Calculated properties

compound; symmetry; case; method; remark; N–N bond length at the defect [Å]
monoclinic ZrO2; P21/c; N on O's site next to N on O's site, charge +2, at a 3-fold site of O, C1 symmetry; RPBE at r²SCAN's lattice; the ground state's spin is unsure; 1.266